Task: estimate the DD-PBE0 result for the S$_{\mathrm{O}}$ defect (4-fold site) in ZnCa$_2$O$_3$ (Cmc2$_1$, No. 36) (1-in-24 replacement).
Answer: calculated widest gap in the density of states around E$_F$ 4.585 eV and calculated E$_{LUMO}$ − E$_{HOMO}$ 4.585 eV

Q: What does HSE06 give for the P$_{\mathrm{Se}}$ defect (2-fold site) in ZnNa$_2$Ge$_2$Se$_6$ (Fmmm, No. 69) (1-in-24 replacement)?
A: The calculated widest gap in the density of states around E$_F$ is 1.175 eV, the calculated E$_{LUMO}$ − E$_{HOMO}$ is 1.175 eV, the cell spin magnetic moment is 1 Bohr magnetons and the maximum site-projected spin moment is 0.467 Bohr magnetons.
In experiments on undoped ZnNa2Ge2Se6 (tetragonal), the band gap is 2.36 eV.